Computed values

TaSbO4 (Pna21) | DFT-r2SCAN | net magnetic moment μ 0.00 μ_B/atom
Th4TiGe4MoN14 (Cm) | DFT-HSE06 | net magnetic moment μ 0.00 μ_B/atom
LiV2O4 (Fd-3m) | DFT-r2SCAN | net magnetic moment μ 0.43 μ_B/atom
NdTiTaO6 (Pna21) | r²SCANh (remark: 4f moments left out) | net magnetic moment μ 0.00 μ_B/atom
La4AsS3 (I4/mmm) | DFT-r2SCAN | net magnetic moment μ 0.00 μ_B/atom
DyZrHg2 (Fm-3m) | DFT-r2SCAN (remark: 4f moments left out; the magnetic order is undecided) | net magnetic moment μ 0.28 μ_B/atom
LiBa2SrGaP2H2S (Pmm2) | SCAN | net magnetic moment μ 0.00 μ_B/atom
Li2NiPdO4 (P2/m) | r²SCAN+U | net magnetic moment μ 0.00 μ_B/atom
copper aluminium disulphide (Pna21) | DFT-HSE06 | net magnetic moment μ 0.00 μ_B/atom
TaNb5C6 (C2/m) | DFT-r2SCAN | net magnetic moment μ 0.00 μ_B/atom
ScNiZnSn (F-43m) | DFT-PBEsol | net magnetic moment μ 0.00 μ_B/atom
Tl2In2Ga2Te9 (P-4) | DFT-r2SCAN | net magnetic moment μ 0.00 μ_B/atom
Pd4Au6Po4Te7 (P-3m1) | r²SCAN+rVV10 | net magnetic moment μ 0.00 μ_B/atom
spinel ZnSc2S4 | DFT-r2SCAN | net magnetic moment μ 0.00 μ_B/atom
Be4ZnSiC4 (P-4m2) | DFT-r2SCAN | net magnetic moment μ 0.00 μ_B/atom
LiW2O4IBr4 (P-1) | r²SCAN+rVV10 | net magnetic moment μ 0.00 μ_B/atom
In4Sn (R-3m) | r²SCAN+rVV10 | net magnetic moment μ 0.00 μ_B/atom
CaLaSiI3 (P-3m1) | DFT-r2SCAN | net magnetic moment μ 0.00 μ_B/atom
NiCrO3 (P-1) | r²SCAN+U (remark: the magnetic order is undecided) | net magnetic moment μ 0.00 μ_B/atom
ZnAlAsSe (Pmm2) | r²SCAN+rVV10 | net magnetic moment μ 0.00 μ_B/atom
Ti3SnO7 (P21/m) | DFT-r2SCAN | net magnetic moment μ 0.00 μ_B/atom
Y4Si12O5 (P-3m1) | DFT-r2SCAN | net magnetic moment μ 0.00 μ_B/atom
RuOCl4 (I4) | r²SCAN+rVV10 | net magnetic moment μ 0.00 μ_B/atom
In3AlN4 (Cm) | r²SCAN+rVV10 | net magnetic moment μ 0.00 μ_B/atom
Ba3Hf4Ta4O21 (P3c1) | DFT-r2SCAN | net magnetic moment μ 0.00 μ_B/atom
Ta2NbB3O12 (I41/amd) | DFT-r2SCAN | net magnetic moment μ 0.00 μ_B/atom
Cu2AuVSe4 (P-42m) | DFT-r2SCAN | net magnetic moment μ 0.00 μ_B/atom
YSnI (P4/nmm) | DFT-r2SCAN | net magnetic moment μ 0.00 μ_B/atom
Sc6O5N (C2/m) | DFT-r2SCAN | net magnetic moment μ 0.00 μ_B/atom
Li3O2 (P63/mmc) | DFT-r2SCAN | net magnetic moment μ 0.00 μ_B/atom
NdZn5 (P6/mmm) | DFT-r2SCAN (remark: 4f moments left out) | net magnetic moment μ 0.00 μ_B/atom
Pt7S8 (Pmmm) | r²SCAN+rVV10 | net magnetic moment μ 0.00 μ_B/atom